ScTiO3 (R-3c), on the lattice of ScLuO3; GGA-PBE; net spin moment: 0.20 μB per atom
Al3PAs2 (I-4m2), +1.2% uniaxial strain along [001]; GW (G₀W₀@PBE); computed E_g (direct): 2.522 eV
Nb4Ni3P8 (P-4m2); r²SCAN; electronic density of states near the Fermi level (within about 0.4 eV): 0.386 states/eV per atom
BaCaF2Cl2 (R-3m); HSE06@PBE; computed E_g (direct): 5.342 eV
Pb7SSe3Te3 (Cm); r²SCAN; average volume per atom: 31.5 Å³/atom
InS (P63/mmc); HSEsol; computed band gap: 1.53 eV [experiment: InS (orthorhombic, Pnnm): band gap 1.9 eV]
ordered W0.5Mo0.5Se2, 2D form, +1.2% biaxial strain in its plane; HSE06@PBE (remark: doubtful: the step to a band edge, which was taken from another method's bands, may not hold here); conduction band minimum below the vacuum level: 3.37 eV
ordered PbS0.5Se0.5 (R-3m); PET-OMat-S (machine-learned potential); heat of formation: -0.56 eV per atom
CaC2-type LuC2 (I4/mmm); GGA-PBEsol; average volume per atom: 12.4 Å³/atom
TaMo3As4 (P-6m2); GGA-PBE; D_calc: 9.565 g/cm^3; mean nearest-neighbour distance: 2.575 Å
Ge2VSbTe5 (P3m1), +1% uniaxial strain along [11-20]; rev-vdW-DF2; average volume per atom: 27.9 Å³/atom
WNi2Cu (Fm-3m); EAM (force field); average volume per atom: 12.7 Å³/atom
InAlO2 (P4/mmm); vdW-DF-cx; average volume per atom: 14.2 Å³/atom
CrGaO3 (R32), +0.75% biaxial strain in the (0001) plane; GGA-PBEsol (remark: doubtful); average electron effective mass: 2.76 mₑ
LuZnAlC2 (P-4m2); GGA-PBE; average electron effective mass: 0.42 mₑ
Ga2SbB3N6 (P3m1); PET-OMat-S (machine-learned potential); average volume per atom: 9.4 Å³/atom
ZrTiH2 (Pmmm), +2% biaxial strain in the (010) plane; PW91; electronic density of states near the Fermi level (within about 0.2 eV): 0.621 states/eV per atom; average band velocity magnitude at E_F: 2.667 10⁵ m/s
NiPdRh4S8 (F-43m); GGA-PBE; computed band gap: 0.00 eV
WPCl, 2D form, +4% biaxial strain in its plane; GGA-PBEsol (remark: without LO-TO splitting); ω_max(Γ): 374 1/cm
Pb6SnTe7 (R-3); GGA-PBE (remark: doubtful: it includes the strain energy of another functional's geometry); heat of formation: -0.38 eV per atom
AlTaO4 (I-4m2); GGA-PBE; static dielectric constant: 16.9
ordered Cd0.5Zn0.5Se (R3m), +1% biaxial strain in the (0001) plane; GGA-PBEsol (remark: without LO-TO splitting); ω_max(Γ): 209 1/cm
ordered Sn0.5Ge0.25Si0.25 (P-4m2), +0.5% uniaxial strain along [110]; r²SCAN; average lateral strain: -0.145 %
MgO (P4_2/mnm), +2% uniaxial strain along [001]; LAK; computed band gap: 4.20 eV [experiment: unstrained MgO (Fm-3m): band gap 7.6 eV]
Ag5In3Sb4 (Pmm2), -1.6% biaxial strain in the (001) plane; MACE-MPA-0 (machine-learned potential); strain energy: 1.925 meV per atom; mean biaxial stress (tension positive): -0.815 GPa
CoRu3Si8 (Pmmm), on the lattice of CoNi3Si8; RPBE; electronic density of states near the Fermi level (within about 0.4 eV): 0.428 states/eV per atom
Sr2ScTaO6 (C2/m); SevenNet-0+D3(BJ) (machine-learned potential); Hill-averaged shear modulus G_H: 46.93 GPa; E_Hill: 127.7 GPa; Poisson's ratio (Voigt–Reuss–Hill average): 0.360; polycrystalline longitudinal elastic wave velocity v_l: 5.855 km s⁻¹; polycrystalline transverse sound velocity: 2.739 km s⁻¹; Debye temperature from elastic constants: 388.5 K
SrHfO3 (P4/mbm), +1.5% uniaxial strain along [110], other dimensions held; GGA-PBEsol; computed band gap: 3.57 eV [experiment: unstrained SrHfO3 (cubic perovskite, Pm-3m): band gap 6.1 eV]
ordered SnS0.25Se0.75 (P4/mmm), on the lattice of Pb4SSe3; GGA-PBEsol; mean nearest-neighbour distance: 2.989 Å; mean distance d_avg of the 6 nearest atoms from the Sn site: 3.023 Å
InNbO4 (Cmmm), +2% biaxial strain in the (001) plane; GGA-PBEsol; average electron effective mass: 0.55 mₑ
TaNbSi2 (R-3m); r²SCAN; heat of formation: -0.14 eV per atom
BiGaTe3, 2D form; GGA-PBE; mean nearest-neighbour distance: 2.948 Å; thickness between the outermost atoms: 7.192 Å; lattice parameter a: 4.225 Å; mean distance d_avg of the 6 nearest atoms from the Ga site: 2.930 Å